Computed values

PdAu6Ga (I4/mmm); vdW-DF-C09; density of states within about 0.2 eV of the Fermi energy 0.311 states/eV per atom
CuMn2InTe4 (I-42m); DFT (PBEsol); electron effective mass 0.65 m₀
Ta3Ru (P4/mmm), -0.75% biaxial strain in the (001) plane; DFT (PBEsol); density of states within about 0.2 eV of the Fermi energy 0.448 states/eV per atom; mean carrier speed at the Fermi energy 5.502 10⁵ m/s; energy difference ΔE with respect to the unstrained lattice 2.439 meV atom⁻¹; mean in-plane stress (negative in compression) -3.144 GPa
MoCoSi (F-43m); r2SCAN meta-GGA; ΔHf -0.16 eV atom⁻¹